Calculated properties

formula	space group	case	functional	remark	volume per atom [Å³/atom]
NaLaTi$_2$O$_6$ (sodium lanthanum titanate)	Fm$\bar{3}$m	-	PBEsol	-	11.5
ordered Mo$_{0.5}$W$_{0.5}$S$_2$	P$\bar{6}$m2	-1% isotropic strain within the (0001) plane	GFN1-xTB (tight binding)	doubtful: it relaxed to a cell whose proportions differ from the given one's by over 8%	17.0